{"formula": "SiH3SiH2SiH2 adsorbed on Si-terminated NbSi2(10-12) precovered with 6.5 Br per nm²", "case": "1.53 nm² cell", "xc": "rev-vdW-DF2", "remark": "the surface itself rearranges; an adsorbed state may be short-lived", "shortest bond from adsorbate Si to surface Si [Å]": 2.22, "shortest bond from adsorbate Si to surface Nb [Å]": 2.82, "shortest bond from adsorbate H to surface Nb [Å]": 1.93, "longest Si-H bond length within the adsorbate [Å]": 1.60, "Si-Si bond length within the adsorbate [Å]": 2.36}
{"formula": "SiH3SiH2SiH2 on Si-terminated NiSi2(111) with 1.7 preadsorbed PF3 per nm²", "case": "surface cell area 1.15 nm²", "xc": "rev-vdW-DF2", "remark": "an adsorbed state may be short-lived", "shortest bond from adsorbate Si to surface Si [Å]": 2.35, "longest Si-H bond length within the adsorbate [Å]": 1.50, "Si-Si bond length within the adsorbate [Å]": 2.35}